DFT results

Formula; Symmetry; System; Theory; Remark; Result
silicon; -; Scᵢ, charge +2, spin 1/2, about C3v symmetry, nucleus: Sc with 10 Si at 2.49 to 2.83 Å, part of the defect and with the most spin; PBEsol on HSE06 geometries; -; net spin on the atom (in its Voronoi cell) 0.214 electrons
alpha-quartz silica; No. 154; Nb_Si, charge -1, spin 1, about C2 symmetry, nucleus: Nb with 4 O at 1.97 to 2.02 Å, part of the defect and with the most spin; DD-PBE0 on HSE06 geometries; -; net spin on the atom (in its Voronoi cell) 1.582 electrons
monoclinic HfO2; P21/c; Mo on Hf's site, charge -3, spin 1/2, about C1 symmetry, nucleus: Mo with 5 O at 2.04 to 2.27 Å and 1 Hf at 2.74 Å, part of the defect and with the most spin; DFT-HSE06; this charge is never the stable one; "net spin on the atom (in its Voronoi cell) 1.001 electrons; net s spin on the atom (in its PAW sphere) 0.003 electrons; net p spin on the atom (in its PAW sphere) -0.003 electrons; net d spin on the atom (in its PAW sphere) 0.874 electrons"
β-silicon nitride; No. 176; Fe_Si, charge -2, spin 2, about Cs symmetry, nucleus: Si with 4 N at 1.66 to 1.76 Å, 3.14 Å from the atom with the most spin, mean of 2 alike; DD-PBE0 on HSE06 geometries; -; net spin on the atom (in its Voronoi cell) 0.011 electrons
4H-SiC; P63mc; Cu on Si's site, 4H polytype, charge 0, spin 3/2, on the hexagonal site of Si, about C3v symmetry, nucleus: C with 4 Si at 1.88 to 1.90 Å, 4.77 Å from the atom with the most spin, mean of 3 alike; r2SCAN on HSE06 geometries; -; net spin on the atom (in its Voronoi cell) 0.030 electrons
rutile titanium dioxide; -; Hᵢ, charge 0, spin 1/2, about C1 symmetry, nucleus: Ti with 6 O at 1.91 to 2.00 Å, 3.5 Å from the atom with the most spin; DD-PBE0 on HSE06 geometries; -; net spin on the atom (in its Voronoi cell) 0.028 electrons